First-principles data

| Crystal | Space group | Case | Method | Remark | Isotropic ¹¹⁹Sn hyperfine coupling a [MHz] | Axial ¹¹⁹Sn hyperfine coupling b (A∥ = a + 2b) [MHz] |
|---|---|---|---|---|---|---|
| tetragonal rutile O2Sn | - | Mg atom occupying a Sn lattice site (Mg_Sn), charge +1, spin 3/2, about Cs symmetry, nucleus: Sn with 6 O at 2.02 to 2.08 Å, 3.61 Å from the atom with the most spin, mean of 2 alike | DD-PBE0 on HSE06 geometries | a lower, rearranged state exists; the ground state is unsure; the isotropic part lacks core polarization | 7.26 | -0.44 |
| InGaZnO4 | P2/m | N on O's site next to Sn on Ga's site, Ga and Zn ordered in rows, charge +1, spin 1/2, on the O site with 2 Ga and 2 Zn at a mean 2.03 Å, about C1 symmetry, nucleus: Sn with 4 O at 1.96 to 2.14 Å and 1 N at 2.03 Å, part of the defect, 2.03 Å from the atom with the most spin | r2SCAN on HSE06 geometries | the isotropic part lacks core polarization | 405 | 11.3 |
| diamond cubic Si | - | substitutional Sn adjacent to Fe in an interstitial position (Sn_Si–Fe_i), charge +1, spin 3/2, about C2v symmetry, nucleus: Sn with 4 Si at 2.53 to 2.61 Å and 1 Fe at 2.76 Å, part of the defect, 2.76 Å from the atom with the most spin | DFT-HSE06 | the isotropic part lacks core polarization | -36.2 | -23.7 |